Calculated properties

GGA-PBEsol gives monoclinic HfZr2CN2 in C2/m (ε_biax = +1% in the (001) plane) an average volume per atom of 12 Å^3/atom. GGA-PBE gives hexagonal Ta2CN in P-6m2 (uniaxially strained by +1.2% along [0001]) an average volume per atom of 11 Å^3/atom. HSE06@PBE gives monoclinic aluminum orthotantalate (AlTaO4) in P2/c (at a pressure of 5 GPa) a calculated E_g of 5.5 eV. DFT-LDA gives monoclinic RuIr5 in C2/m (uniaxially strained by -1.2% along [001]) a N(E) within ~0.2 eV of E_F of 0.826 states/eV per atom, an E(ε) − E(0) of 4.169 meV atom⁻¹ and a uniaxial stress σ (positive in tension) of -8.116 GPa. As measured, MgF2 (P42/mnm) has an optical gap of 11.8 eV (single crystal). HSE06@PBE predicts that rutile MgF2 in P42/mnm has a calculated E_g of 9.1 eV. DFT-LDA gives monoclinic Al7Ga2P3As6 in Cm a harmonic average of the effective mass of holes over crystal directions of 0.229 m_0. SevenNet-0 (machine-learned potential) gives Cu6AlSn in Pmm2 (-1.5% uniaxial strain along [001]) an E(ε) − E(0) of 0.529 meV atom⁻¹ and a uniaxial stress σ (positive in tension) of -0.819 GPa. GW (G₀W₀@PBEsol) predicts that hexagonal ZrSiC2 in P63mc has a calculated E_g of 1.1 eV. SevenNet-0 (machine-learned potential) gives cubic TiNbCl6 in Fm-3m (remark: without LO-TO splitting) a highest optical phonon frequency at Γ of 349 1/cm. PET-OMAD-S+D3(BJ) (machine-learned potential) predicts that monoclinic Cu2Ga2S3Se in C2 has a compression modulus of 86 GPa. GGA-PBE predicts that orthorhombic Ag3CuIn8 in C222 (ε_biax = -4.5% in the (001) plane) has a mean biaxial stress (tension positive) of -6.482 GPa. DFT-LDA predicts that a sheet of molybdenum(IV) selenide (MoSe2) (keeping the MoS2 lattice) has a harmonic average of the effective mass of holes over crystal directions of 0.768 m_0.